DFT results

Within TASK, trigonal Hf2S3Se3V [P3m1] is found to have a near-Fermi-level density of states (DOS, window half-width ≈ 0.2 eV) of 0.230 states/eV per atom, a spin polarization around the Fermi energy of 82.74 % and a maximum spin magnetic moment on a single atom of 1.749 μ_B.